Formula, Space group, Functional, Result
SrMg2Ni9, R-3m, DFT-r2SCAN, g(EF) 0.78 per eV per atom
La2Mg4PdAg, Amm2, DFT-r2SCAN, width of the energy range where the principal components of Re ε differ in sign 0.00 eV; mean imaginary dielectric constant ε₂ due to interband transitions at wavelengths of 800 to 2500 nm 38
HgP2, P43212, DFT-r2SCAN, band-gap shift per unit pressure 67.0 meV/GPa; theoretical slope of Eg versus the natural logarithm of volume -4.29 eV; theoretical derivative of the smallest direct gap with respect to ln V -4.18 eV; bulk modulus 64.0 GPa
Pt5Cu4Zn, P4/mmm, DFT-r2SCAN, first-neighbor distance r(Pt–Cu) 2.63 Å; first-neighbor distance r(Pt–Zn) 2.65 Å